Computed values

* amorphous indium zinc oxide with an atomic In:Zn ratio of 1:3, Zn atom (bonded to 4 O; 2.54 Å from the defect) at an O vacancy holding two H (charge +2; as one H on metal and a hydroxyl; the missing O was bonded to 2 In and 2 Zn; nearest metals Zn at 1.8 Å, Zn at 2.3 Å, In at 2.5 Å, In at 2.6 Å and Zn at 2.8 Å): HSE06 on r2SCAN geometries (remark: such values missed their lab check; a learned potential made the glass) quadrupole coupling C_Q of ⁶⁷Zn 23.8 MHz
* a-InGaZnO (In:Ga:Zn = 3:1:2), Zn atom (bonded to 4 O; 3.97 Å from the defect) at interstitial H (charge -1; as a hydroxyl; nearest metals Zn at 2.2 Å, In at 2.5 Å, In at 2.7 Å, Ga at 3.3 Å and Ga at 3.3 Å): LAK on r2SCAN geometries (remark: such values missed their lab check; a learned potential made the glass; the structure isn't a minimum in HSE06; it may ionize in a larger cell; metals trap two of the electrons, and in HSE06 such forms are almost never as stable as charge +1; includes a lasting rearrangement of the glass) quadrupole coupling C_Q of ⁶⁷Zn 23.4 MHz
* amorphous indium zinc oxide with an atomic In:Zn ratio of 5:1, Zn atom (bonded to 4 O; 3.19 Å from the defect) at an O vacancy holding two H (charge +2; as one H on metal and a hydroxyl; the missing O was bonded to 4 In and 1 Zn; nearest metals Zn at 2.0 Å, In at 2.3 Å, In at 2.6 Å, In at 2.7 Å and In at 2.8 Å): HSE06 on r2SCAN geometries (remark: such values missed their lab check; a learned potential made the glass) quadrupole coupling C_Q of ⁶⁷Zn -23.6 MHz
* InGaZnO4 (amorphous), Zn atom (bonded to 5 O; to 4 O without the defect; 3.28 Å from the defect) at interstitial H (charge -1; as H on metal; nearest metals In at 1.9 Å, In at 2.0 Å, Zn at 3.3 Å, Zn at 3.3 Å and Ga at 3.3 Å): r²SCAN (remark: such values missed their lab check; a learned potential made the glass; usually not the lowest form at this charge) quadrupole coupling C_Q of ⁶⁷Zn -19.1 MHz, field-gradient asymmetry η 0.77
* amorphous indium zinc oxide with an atomic In:Zn ratio of 2:1, Zn atom (bonded to 4 O; 2.68 Å from the defect) at interstitial H (charge +1; as a hydroxyl; nearest metals Zn at 2.7 Å, In at 2.7 Å, In at 2.9 Å, Zn at 3.0 Å and In at 3.2 Å): r²SCAN (remark: such values missed their lab check; a learned potential made the glass) quadrupole coupling C_Q of ⁶⁷Zn 28.8 MHz, field-gradient asymmetry η 0.81
* amorphous Ga-Zn oxide (Ga:Zn = 1:5), Zn atom (bonded to 4 O; 3.73 Å from the defect) at an O vacancy holding one H (charge +1; as H on metal; the missing O was bonded to 4 Zn; nearest metals Zn at 1.7 Å, Zn at 2.1 Å, Zn at 2.8 Å, Zn at 3.2 Å and Zn at 3.6 Å): LAK on r2SCAN geometries (remark: such values missed their lab check; a learned potential made the glass; includes a lasting rearrangement of the glass) quadrupole coupling C_Q of ⁶⁷Zn 21.7 MHz
* a-InGaZnO (In:Ga:Zn = 5:1:6), Zn atom (bonded to 4 O and 1 H; to 5 O without the defect; 1.87 Å from the defect) at interstitial H (charge -1; as H on metal; nearest metals In at 1.9 Å, Zn at 1.9 Å, Zn at 2.4 Å, In at 2.5 Å and Ga at 3.2 Å): LAK on r2SCAN geometries (remark: such values missed their lab check; a learned potential made the glass; usually not the lowest form at this charge) quadrupole coupling C_Q of ⁶⁷Zn -21.5 MHz
* amorphous indium zinc oxide with an atomic In:Zn ratio of 1:5, Zn atom (bonded to 3 O; to 4 O without the defect; 2.76 Å from the defect) at an O vacancy holding one H (charge -1; as H on metal; the missing O was bonded to 4 Zn; nearest metals Zn at 1.8 Å, Zn at 1.9 Å, Zn at 2.2 Å, Zn at 2.8 Å and Zn at 3.4 Å): HSE06 on r2SCAN geometries (remark: such values missed their lab check; a learned potential made the glass; it may ionize in a larger cell; metals trap two of the electrons, and in HSE06 such forms are almost never as stable as charge +1) quadrupole coupling C_Q of ⁶⁷Zn 50.4 MHz
* a-InGaZnO (In:Ga:Zn = 4:2:3), Zn atom (bonded to 5 O; to 4 O without the defect; 2.36 Å from the defect) at interstitial H (charge -1; as a hydroxyl; nearest metals Zn at 2.4 Å, Zn at 2.4 Å, Ga at 2.5 Å, Zn at 2.6 Å and Ga at 2.8 Å): LAK on r2SCAN geometries (remark: such values missed their lab check; a learned potential made the glass; it may ionize in a larger cell; metals trap two of the electrons, and in HSE06 such forms are almost never as stable as charge +1; the sign means little, as η is near 1) quadrupole coupling C_Q of ⁶⁷Zn 32.6 MHz
* a-InGaZnO (In:Ga:Zn = 1:4:1), Zn atom (bonded to 4 O; 3.54 Å from the defect) at interstitial H (charge -1; as a hydroxyl; nearest metals Ga at 2.4 Å, Zn at 2.6 Å, In at 2.8 Å, In at 2.9 Å and Ga at 3.2 Å): r²SCAN (remark: such values missed their lab check; a learned potential made the glass; metals trap two of the electrons, and in HSE06 such forms are almost never as stable as charge +1) quadrupole coupling C_Q of ⁶⁷Zn 22.1 MHz, field-gradient asymmetry η 0.78
* a-InGaZnO (In:Ga:Zn = 1:3:6), Zn atom (bonded to 4 O at 1.90 to 2.10 Å), sample 2, generated by quenching, no defect introduced: r2SCAN with semicore states (remark: such values missed their lab check; a learned potential made the glass) quadrupole coupling C_Q of ⁶⁷Zn 26.3 MHz
* amorphous gallium zinc oxide with an atomic Ga:Zn ratio of 1:1, Zn atom (bonded to 4 O; 2.80 Å from the defect) at interstitial H (charge +1; as a hydroxyl; nearest metals Zn at 2.3 Å, Zn at 2.4 Å, Zn at 2.5 Å, Zn at 2.8 Å and Zn at 3.2 Å): r²SCAN (remark: such values missed their lab check; a learned potential made the glass) quadrupole coupling C_Q of ⁶⁷Zn -19.6 MHz, field-gradient asymmetry η 0.51
* a-InGaZnO (In:Ga:Zn = 2:1:1), Zn atom (bonded to 4 O; 2.56 Å from the defect) at interstitial H (charge -1; as a hydroxyl; nearest metals Ga at 2.3 Å, Ga at 2.4 Å, Zn at 2.6 Å, Zn at 2.6 Å and Zn at 2.6 Å): r²SCAN (remark: such values missed their lab check; a learned potential made the glass; it may ionize in a larger cell; metals trap two of the electrons, and in HSE06 such forms are almost never as stable as charge +1; the sign means little, as η is near 1) quadrupole coupling C_Q of ⁶⁷Zn 16.7 MHz, field-gradient asymmetry η 0.95
* amorphous indium zinc oxide with an atomic In:Zn ratio of 1:1, Zn atom (bonded to 5 O at 1.93 to 2.13 Å), sample 3, generated by quenching, no defect introduced: HSE06 on r2SCAN geometries (remark: such values missed their lab check; a learned potential made the glass) quadrupole coupling C_Q of ⁶⁷Zn 9.8 MHz
* a-InGaZnO (In:Ga:Zn = 3:1:1), Zn atom (bonded to 4 O; 2.77 Å from the defect) at an O vacancy (charge 0; the missing O was bonded to 1 In and 3 Zn; nearest metals In at 1.2 Å, Zn at 2.0 Å, Zn at 2.4 Å, Zn at 2.8 Å and Zn at 3.3 Å): LAK on r2SCAN geometries (remark: such values missed their lab check; a learned potential made the glass) quadrupole coupling C_Q of ⁶⁷Zn 27.0 MHz
* amorphous indium zinc oxide with an atomic In:Zn ratio of 1:2, Zn atom (bonded to 4 O; 3.98 Å from the defect) (the higher in coupling of 2 such) at interstitial H (charge +1; as a hydroxyl; nearest metals Zn at 2.3 Å, In at 2.6 Å, In at 2.8 Å, In at 2.9 Å and Zn at 3.2 Å): r²SCAN (remark: such values missed their lab check; a learned potential made the glass) quadrupole coupling C_Q of ⁶⁷Zn 31.9 MHz, field-gradient asymmetry η 0.68